## half-Heusler ScNiBi (#216)
r2SCAN meta-GGA results
shear modulus: 61 GPa
elastic modulus (E): 152 GPa

## Ca₃Pd₄Ge₄ (#71)
r2SCAN meta-GGA results
V/N: 20.4 A^3/atom

## Pb₂MgO₅ (#63), nickel substituting for lead
r²SCAN, against HSE06's band edges results
donor transition level below the conduction band minimum: 0.52 eV
distance of the deepest charge transition level from the closer band edge: 0.57 eV

## V5C2 (C2/c)
DFT (PBEsol) results
density: 6.37 g/cc
E_hull (compound itself excluded from the hull): 24 meV atom⁻¹
electronic density of states at the Fermi level N(E_F): 0.54 per eV per atom

## Li₂Zn₂W₂O₉ (#165)
r2SCAN meta-GGA results
formation energy per atom: -2.18 eV atom⁻¹

## CaGeN₂ (#166)
r2SCAN meta-GGA results
formation energy per atom: -0.49 eV atom⁻¹

## Ag₂HgSnTe₃S (#8), silver-on-mercury antisite
the study of a defect in DD-RSH-CAM (with r²SCAN+rVV10's lattice and size correction) results
DD-RSH-CAM acceptor ionisation energy of the defect, measured from the valence band edge: 0.08 eV
DD-RSH-CAM energy separation between the deepest defect level and the nearer of the VBM and CBM: 0.08 eV

## Ag2CuSbS4 (I-42m)
HSE06 hybrid DFT results
computed min. direct gap: 0.67 eV
computed band gap with SOC: 0.66 eV

## hafnium monosilicide (#63), (101) surface
r2SCAN meta-GGA results
γ_surf: 1.62 J m-2

## TaPt₃ (#11)
r2SCAN meta-GGA results
elongation of the Wulff polyhedron: 1.03
flatness of the Wulff polyhedron: 1.08
proportion of the equilibrium particle surface occupied by the dominant facet type: 21.3 %
mean surface energy of the equilibrium morphology: 2.18 J m-2
E_f of a 5 nm nanoparticle: -0.495 eV atom⁻¹

## Sn₉(SCN)₇NSF₈ (#8), treated as non-magnetic
HSE06+D3 results
computed min. direct gap: 3.11 eV
density: 3.51 g/cc

## BiCd₂SbO₆ (#146)
r²SCANh results
formation energy per atom: -1.38 eV atom⁻¹

## Ag2GeTe2S (Cmc21)
r2SCAN meta-GGA results
shear modulus: 13 GPa
elastic modulus (E): 36 GPa

## Y₃BiO₆ (#148)
r2SCAN meta-GGA results
remark: without LO-TO splitting
ω_max(Γ): 576 cm⁻¹

## Na₆MgAl₄Si₁₃O₃₆ (#5)
r2SCAN meta-GGA results
magnetization M: 0.00 μB/atom

## K2Pd3S4 (Fddd)
r2SCAN meta-GGA results
V/N: 23.5 A^3/atom

## M-yttrium tantalate (#15)
HSE06 hybrid DFT results
total (electronic + ionic) dielectric constant: 18.4

## Ir2Ga (Pnma)
r2SCAN meta-GGA results
magnetization M: 0.00 μB/atom

## Y₂Mg₂Os (#139)
r²SCAN+rVV10 results
surface energy of the most stable facet and termination: 0.84 J m-2
work function ϕ of the energetically favoured termination of the easiest-to-form crystal face: 3.28 eV

## ordered Ga₀.₅Al₀.₅Sb (#160)
G0W0 with spin-orbit coupling results
computed band-gap energy: 0.98 eV

## ZrCuCd (P4/nmm)
r2SCAN meta-GGA results
formation energy per atom: -0.10 eV atom⁻¹

## Rb₃TaO₄ (#121)
DD-RSH-CAM with spin-orbit coupling results
computed DD-RSH-CAM E_g(min. direct) − E_g(fundamental): 0.09 eV

## InMo3Se3 (P63/m), (11-20) surface
r2SCAN meta-GGA results
γ_surf: 0.15 J m-2

## Cs₂Sr₃Cl₈ (#12), interstitial silver atom
r²SCAN+rVV10 results
binding energy (BE) of one additional Ag atom: -2.48 eV
relaxation volume of one Ag interstitial: -2.4 Å3

## ordered Hg₀.₄Cd₀.₆Se₀.₂S₀.₈ (#119), neutral cadmium vacancy defect
r²SCAN+rVV10 results
change in total supercell magnetisation on introducing a vacancy: 0.00 Bohr magnetons

## Ba₃Hf₂O₇ (#139)
an optimally tuned hybrid (PBE-based) results
optimally tuned α_SR: 24.8 %
quadratic spread of the Wannier function used to tune the functional: 1.73 Å²

## MgSi23 (Pm-3n)
r2SCAN meta-GGA results
formation energy per atom: 0.12 eV atom⁻¹

## NbRuB (#51), (201) surface
r2SCAN meta-GGA results
remark: on (201), O nearest to Nb, H to B
r2SCAN activation energy for dissociation of adsorbed H₂O: 0.08 eV

## SrMg9In3 (C2/m)
r2SCAN meta-GGA results
computed band-gap energy: 0.00 eV

## In5Bi3 (I4/mcm)
DFT-LDA results
bulk modulus: 52 GPa

## Tl3Cu3Ta2S8 (C2)
DD-RSH-CAM with spin-orbit coupling results
computed band-gap energy: 3.13 eV

## Sc2Mn3Si (P63/mmc)
r2SCAN meta-GGA results
density: 4.86 g/cc
E_hull (compound itself excluded from the hull): 39 meV atom⁻¹
cohesive energy: 4.11 eV atom⁻¹
electronic density of states at the Fermi level N(E_F): 0.73 per eV per atom